We ran HSE06 on the fluorine adatom defect on an unsupported 2H-MoS<sub>2</sub> monolayer with 4% in-plane biaxial tensile strain (remark: a shallow level, mostly set by the cell's size; such values missed their lab check) and found that its transition level above valence band (+1/0) is 0.75 eV, its transition level below conduction band (+1/0) is 0.54 eV and its transition level relative to the vacuum level (+1/0) is -5.41 eV.
We ran r2SCAN on Ir on Ti's site in rutile TiO2 (P42/mnm) (net spin 2 μB at charge +1 and 1 μB at charge 0) (remark: depends on the cell's size; this method missed its lab check) and found that its transition level above valence band (+1/0) is 1.01 eV and its transition level below conduction band (+1/0) is 1.20 eV.
We ran HSE06 on Nb on Hf's site in monoclinic HfO2 (P21/c) (in its lowest form at each charge) (remark: not checked against measurements) and found that its transition level above valence band (0/-1) is 4.51 eV, its pressure coefficient of the transition level's height above the valence band (0/-1) is 21 meV/GPa and its pressure coefficient of the transition level's depth below the conduction band (0/-1) is -21 meV/GPa.
When N on O's site next to W on Hf's site in HfZrO4 (Pc) (an ordered alloy, in its lowest form at each charge) is calculated with r2SCAN (remark: not checked against measurements), the transition level above valence band (+1/0) is 3.03 eV, the pressure coefficient of the transition level's height above the valence band (+1/0) is 27 meV/GPa and the pressure coefficient of the transition level's depth below the conduction band (+1/0) is -14 meV/GPa.
When an Au-on-Al substitution (Au<sub>Al</sub>) in Al<sub>3</sub>YN<sub>4</sub> (Cm) (ordered compound, not a random alloy, Wyckoff site 2a, 4 × N at d<sub>avg</sub> = 1.96 Å) is calculated with DD-RSH-CAM (remark: spin-orbit coupling matters here, and is left out; less sure for a partly filled d or f shell), the transition level above valence band (+3/-1) is 1.29 eV, the transition level below conduction band (+3/-1) is 2.97 eV, the transition level above valence band (-1/-2) is 2.13 eV and the transition level below conduction band (-1/-2) is 2.13 eV.
When interstitial Ni in amorphous As<sub>2</sub>Se<sub>3</sub> (ground-state site in each structural model, averaged over models) is calculated with DD-PBE0 on r2SCAN geometries (remark: not checked against measurements; a learned potential made the glass; the guest binds to a flaw of the glass in some cells; charge or spin leaves the guest in some cells; an electronic state is unsure), the transition level above valence band (+3/+2) is 0.12 eV.
When the Cl interstitial (Cl<sub>i</sub>) in ordered In<sub>0.125</sub>Al<sub>0.875</sub>N (Cm) (atomically ordered alloy) is calculated with DD-RSH-CAM (remark: a lower state may be missing; not converged with the cell's size; this method missed its lab check), the transition level above valence band (+1/-1) is 3.74 eV and the transition level below conduction band (+1/-1) is 1.48 eV.
We ran r2SCAN with HSE06 band edges on the Au interstitial (Au<sub>i</sub>) in rutile MgF<sub>2</sub> (P4<sub>2</sub>/mnm) (remark: a lower state may be missing; spin-orbit coupling matters here, and is left out; less sure for a partly filled d or f shell; the host's gap may be too narrow) and found that its transition level above valence band (+1/-1) is 5.77 eV and its transition level below conduction band (+1/-1) is 3.70 eV.
When vanadium (V, which isn't a vacancy) on Si's site next to a vacancy of Si in 4H-SiC (P63mc) (on the hexagonal site of Si and the quasi-cubic site of Si, net spin 1 μB at charge -2 and 0 μB at charge -3) is calculated with DD-r2SCAN (remark: the spin is unsure; may be a broken-symmetry spin state), the transition level above valence band (-2/-3) is 2.76 eV and the transition level below conduction band (-2/-3) is 0.74 eV.
We ran DD-RSH-CAM on the Au interstitial (Au<sub>i</sub>) in Al<sub>7</sub>BN<sub>8</sub> (Cm) (atomically ordered alloy) (remark: a lower state may be missing; spin-orbit coupling matters here, and is left out; less sure for a partly filled d or f shell; a charge may not be stable; this method missed its lab check) and found that its transition level above valence band (+3/+2) is 0.38 eV, its transition level below conduction band (+3/+2) is 5.52 eV, its transition level above valence band (+2/+1) is 0.49 eV, its transition level below conduction band (+2/+1) is 5.40 eV, its transition level above valence band (-1/-2) is 4.96 eV and its transition level below conduction band (-1/-2) is 0.93 eV.
When Se-site Sb in free-standing 1T-SnSe<sub>2</sub> single layer is calculated with rev-vdW-DF2 (remark: depends on the cell's size; such values missed their lab check), the transition level above valence band (0/-1) is 1.46 eV, the transition level below conduction band (0/-1) is -0.74 eV and the transition level relative to the vacuum level (0/-1) is -4.72 eV.
When the F–H complex (F<sub>O</sub>–H<sub>i</sub>) in alpha-quartz SiO<sub>2</sub> (P3<sub>2</sub>21) (spin state with total moment 0 μB for defect charge +2 and 1 μB for defect charge +1, metastable form of the defect at charge +1) is calculated with HISS (remark: one charge is never the lowest (negative U); the pair isn't bound at some charges; this method missed its lab check), the transition level above valence band (+2/+1) is 5.60 eV and the transition level below conduction band (+2/+1) is 3.37 eV.
We ran DD-RSH-CAM on a Ga-on-Ti substitution (Ga<sub>Ti</sub>) in rhombohedral TiBaO<sub>3</sub> (remark: this method missed its lab check) and found that its transition level above valence band (+1/-1) is 1.45 eV and its transition level below conduction band (+1/-1) is 3.74 eV.
We ran r2SCAN on the C–H complex (C<sub>O</sub>–H<sub>i</sub>) in alpha-Al<sub>2</sub>O<sub>3</sub> (spin state with total moment 0 μB for defect charge +3 and 1 μB for defect charge +2, metastable form of the defect at charge +2) (remark: it has rearranged away from the named sites; one charge is never the lowest (negative U); this method missed its lab check) and found that its transition level above valence band (+3/+2) is 1.77 eV and its transition level below conduction band (+3/+2) is 5.38 eV.
We ran DD-r2SCAN on the Ti–Zr complex (Ti<sub>Al</sub>–Zr<sub>Al</sub>) in AlN (most favourable atomic arrangement for each defect charge) (remark: the spin is unsure; not checked against measurements) and found that its transition level above valence band (0/-1) is 5.29 eV, its pressure coefficient of the transition level's height above the valence band (0/-1) is 6 meV/GPa and its pressure coefficient of the transition level's depth below the conduction band (0/-1) is 37 meV/GPa.
When a Tc-on-Ge substitution (Tc<sub>Ge</sub>) in argutite (GeO<sub>2</sub>) (most favourable atomic arrangement for each defect charge) is calculated with r2SCAN (remark: not checked against measurements), the transition level above valence band (+1/0) is 0.76 eV, the pressure coefficient of the transition level's height above the valence band (+1/0) is 7 meV/GPa and the pressure coefficient of the transition level's depth below the conduction band (+1/0) is 44 meV/GPa.